Formula, Symmetry, Theory, Result
TiAgZn₄, P6/mmm, r²SCAN, E_form -0.1 eV per atom
Ra₃SrS₄, Cmmm, r²SCAN+SOC, VB split-off energy 0.58 eV; SOC-induced valence-band spin splitting 0.00 meV; VB spin-splitting coefficient α 0.00 eV Å; conduction-band spin splitting 0.00 meV; conduction-band spin-splitting constant α 0.00 eV Å
TaNb₂Mo₅, I4/mmm, r²SCAN, hyperbolic bandwidth 0.00 eV; average interband contribution to Im(ε) in the 800–2500 nm range 33
Mg₂Zn₂Al, P4/mbm, r²SCAN, stiffness matrix element C11 118 GPa; stiffness matrix element C12 45.3 GPa; stiffness matrix element C13 37.5 GPa; stiffness matrix element C33 88.5 GPa; stiffness matrix element C44 28.9 GPa; stiffness matrix element C66 29.7 GPa
Sr₂VMoO₆, Pmmm, HSE06, calculated energy band gap 0.6 eV
RhPd₂Sn₄, R-3m, r²SCAN, unscreened Drude plasma energy 6.22 eV; lowest principal unscreened plasma frequency 4.53 eV; energy of the lowest-lying plasmon 14.38 eV; LSPR quality factor −ε′/ε″ (λ = 633 nm) 0.06; solar absorptance at zero transmittance 36 %; visible light transmittance of a 10 nm film 23 %
Sr₂MgZrS₅, Cmc2₁, r²SCAN, shear modulus G 25.2 GPa; elastic modulus 62.1 GPa; Poisson's ratio 0.23; crystallographic density Dx 3.51 g/cc; hydrostatic bulk modulus 37.0 GPa; A^U 0.73
Sr₂PdIn₃, Cm, r²SCAN, E_form -0.6 eV per atom
V₄Mo₃Fe, P4/mmm, r²SCAN, average partial charge on vanadium by Bader partitioning 0.68 e; average partial charge on molybdenum by Bader partitioning -0.66 e; average partial charge on iron by Bader partitioning -0.74 e
BaAu₂GaSn, I-4m2, r²SCAN, Vzz at the Ba nucleus 6.85 ×10²¹ V/m²; EFG asymmetry (Ba) 0.00; magnitude of CQ(Ba) 39.1 MHz; highest-frequency Ba NQR line 19.6 MHz; Vzz at the Ga nucleus -3.29 ×10²¹ V/m²; EFG asymmetry (Ga) 0.00
Ni₇AlAs₂, I4/mmm, r²SCAN, stiffness matrix element C11 244 GPa; stiffness matrix element C12 139 GPa; stiffness matrix element C13 158 GPa; stiffness matrix element C33 232 GPa; stiffness matrix element C44 103 GPa; stiffness matrix element C66 95.7 GPa
NaGaGeTe₃, Cmcm, r²SCAN+rVV10, calculated energy band gap 0.0 eV
Bi₂(O₂)F₆, P2₁/c, r²SCAN, Bader volume averaged over Bi sites 17.4 Å³; Bader volume averaged over O sites 14.0 Å³; Bader volume averaged over F sites 14.7 Å³
Fe₂Pt₈Ag, C2/m, r²SCAN, electron occupation of the 3d subshell per iron atom 6.4; Fe 3d-band center vs. EF (occupied states) -3.97 eV; electron occupation of the 5d subshell per platinum atom 9.0; Pt 5d-band center vs. EF (occupied states) -3.36 eV; electron occupation of the 4d subshell per silver atom 9.8; Ag 4d-band center vs. EF (occupied states) -4.54 eV
Ni₅MnO₄(BO₃)₂, Pmc2₁, r²SCAN+U, worst-axis resistivity scaling figure of merit ρ0 × λ 115 ×10⁻¹⁶ Ω m²; degree of transport spin polarisation 100 %
WNi2Ir2, C2/m, r²SCAN, average on-site plus induced spin moment μs per Ni 0.38 Bohr magnetons
K3TlBr6, P21/c, r²SCAN+rVV10, conduction-band density-of-states effective mass 1.3 m0; NC (300 K) 3.8e+19 per cm³; energy distance from the lowest conduction band to the next 0.03 eV; mh 12 m0; valence band DOS mass 11 m0; VB effective density of states at 300 K 9.7e+20 per cm³
NaPb₂IO₆, P2₁/c, r²SCAN, electron occupation of the 2p subshell per oxygen atom 5.0; centroid of the occupied O 2p PDOS (E_VBM = 0) -2.39 eV
Ca₄CuZn, P4/mmm, r²SCAN, reflectance at 450 nm 44 %; reflectance at 550 nm 74 %; reflectance at 633 nm 76 %; reflectance at 650 nm 75 %
Cs₂GeH₄, P2₁/m, r²SCAN+rVV10 shifted to the HSE06 gap, "n (E ∥ b, λ = 589 nm) 1.72; refractive index at 589 nm in a direction 28° from the a axis 1.74; refractive index at 44° from [001] at a wavelength of 589 nm 1.79"
MgRh3B, Amm2, r²SCAN, volume per atom 13 Å^3/atom
tetragonal spinel Zn₂GeO₄, -, r²SCAN, average partial charge on zinc by Bader partitioning 1.35 e; average partial charge on germanium by Bader partitioning 2.51 e; average partial charge on oxygen by Bader partitioning -1.30 e
SrGa₃Sn, Imm2, r²SCAN, wavelength of the dip in reflectivity 650 nm; R at the reflectance dip 58 %
CeUH2Br4, P-6m2, r²SCAN+rVV10, E above hull 0.0 meV atom⁻¹; energy of cohesion 4.17 eV per atom; crystallographic density Dx 5.98 g/cc; formation energy per atom including spin-orbit coupling -1.538 eV per atom
Ta₂Fe₆B, I4/mmm, r²SCAN, magnetic moment per atom 0.0 μ_B/atom
Y₂PtAu₃, Pmm2, r²SCAN, Y 4d projected DOS at the Fermi level (states/eV per Y atom) 0.94; Pt 5d projected DOS at the Fermi level (states/eV per Pt atom) 0.20; Au 5d projected DOS at the Fermi level (states/eV per Au atom) 0.071
Tl2SbI5, C2/m, r²SCAN+rVV10, electron occupation of the 6s subshell per thallium atom 2.0; centroid of the occupied Tl 6s PDOS (E_VBM = 0) -4.60 eV; electron occupation of the 6p subshell per thallium atom 0.9; electron occupation of the 5s subshell per antimony atom 1.9; centroid of the occupied Sb 5s PDOS (E_VBM = 0) -8.58 eV; electron occupation of the 5p subshell per antimony atom 2.5
RbLiU₂Se₅, I4/mcm, r²SCAN+rVV10, conduction-band density-of-states effective mass 3.5 m0; NC (300 K) 1.7e+20 per cm³; energy offset of the next same-spin conduction band 0.00 eV; absolute energy difference between the majority- and minority-spin conduction band edges 0.76 eV; mh 2.6 m0; valence band DOS mass 2.0 m0
Li₄Cd₂Sn, R-3m, r²SCAN, D(EF) with spin-orbit interaction 0.21 per eV per atom
CaY₄Pd₅, P4/mmm, r²SCAN, minimum Y–Pd interatomic distance 2.94 Å; minimum Ca–Pd interatomic distance 3.15 Å
Pd5GeBi, P4/mmm, r²SCAN, stiffness matrix element C11 191 GPa; stiffness matrix element C12 142 GPa; stiffness matrix element C13 115 GPa; stiffness matrix element C33 194 GPa; stiffness matrix element C44 36.3 GPa; stiffness matrix element C66 63.8 GPa
SrCoAgGe, P4/nmm, r²SCAN, minimum Co–Ge interatomic distance 2.34 Å; minimum Ag–Ag interatomic distance 2.82 Å; minimum Sr–Ge interatomic distance 3.21 Å